First-principles data

CHGNet 0.3.0 (machine-learned potential) predicts that a two-dimensional structure of FeCoO4 (under an in-plane biaxial strain of +4%) has a strain-induced change in total energy of 14.67 meV/atom and an average in-plane stress (tensile positive) of 2.695 N/m.